| formula | symmetry | case | functional | remark | energy of substitution [eV] |
|---|---|---|---|---|---|
| In6Se3S5 | R3m | P_S center (site 1 of 3), 1 of 10 replaced | MACE-MPA-0 (machine-learned potential) | - | 0.3 |
| CuZn15 | P-6m2 | Sn_Zn center (site 1 of 5), 1 of 45 replaced | BEEF-vdW | doubtful: it includes the strain energy of another functional's geometry | 0.9 |
| TaRhCo4 | F-43m | Mo_Ta center, 1 of 4 replaced | r2SCAN meta-GGA | doubtful | 1.1 |
| Ta3Mo13 | Amm2 | Hf substituting for Ta (site 1 of 2), 1 in 6 | r²SCAN+SOC | doubtful: it includes the strain energy of another functional's geometry | 0.3 |
| Ti3Pt | Pm-3n | Be substituting for Pt, 1 in 8 | GGA-PBEsol | - | 2.6 |
| Ru3Ir | P63/mmc | Ni substituting for Ru, 1 in 18 | HSE06 hybrid DFT | - | 0.8 |
| β-BiI | - | S_I center (site 2 of 2), 1 of 12 replaced | r²SCAN+D3(BJ) | doubtful | 1.0 |
| Pb5S3Se2 | C2/m | Br_S center (site 1 of 2), 1 of 9 replaced | SG4 | doubtful: it includes the strain energy of another functional's geometry | 0.0 |
| AgAl5 | P3m1 | In_Al center (site 6 of 10), 1 of 40 replaced | DFT-LDA | doubtful: it includes the strain energy of another functional's geometry | 0.6 |
| SrLaFeSnO6 | Pc | Zn substituting for Fe, 1 in 4 | r²SCAN+rVV10 | not the ground state; doubtful: it includes the strain energy of another functional's geometry | 1.3 |
| D0c Pt3Al | - | Cr_Al center, 1 of 8 replaced | r2SCAN meta-GGA | - | 2.1 |
| AuNiBi | F-43m | Ag substituting for Ni, 1 in 8 | AM05 | doubtful: it includes the strain energy of another functional's geometry | 0.4 |
| Li2CuRhO4 | P2/m | Al_Cu center, 1 of 4 replaced | MACE-MPA-0 (machine-learned potential) | - | -6.0 |
| Ca2PdAu3In2 | P3m1 | Sr_Ca center (14-fold site), 1 of 8 replaced | r²SCAN+SOC | doubtful: it includes the strain energy of another functional's geometry | 0.3 |
| Au4Hf2ZrSn4 | Fmm2 | Bi_Sn center (site 1 of 2), 1 of 12 replaced | GGA-PBEsol | - | 1.0 |
| CsYZnTe3 | Cmcm | Bi_Te center (6-fold site), 1 of 18 replaced | r2SCAN meta-GGA | - | 2.5 |